Task: estimate the LDA result for Cd2Pb3SnS6 in P3m1.
Answer: average electron effective mass 0.24 m₀

Q: What does r2SCAN+SOC give for tetragonal Ni$_2$Sb$_2$Sm in I4/mmm (remark: not the ground state)?
A: The N(E) within ~0.2 eV of E$_F$ is 1.075 states/eV per atom, the largest local magnetic moment (spin contribution) is 5.352 μ_B and the magnitude of the largest atomic orbital magnetic moment is 0.715 μ_B.